Simulation summary

galena (PbS) in Fm-3m / AM05 / CBM effective mass: 0.15 m₀; vs experimental value: electron mass 0.16 m_e (halite)
orthorhombic CdSnZn2O4 in Imm2 / mBJ / calculated minimum direct energy gap: 2.462 eV
tetragonal MgCdS2 in P4/mmm / PBE / average volume per atom: 19.4 Å³ per atom
trigonal CdHgSbCl in P3m1, at 0.5 GPa / PBEsol / density of electronic states g(E) within roughly 0.2 eV on either side of the Fermi level: 0.231 states/eV per atom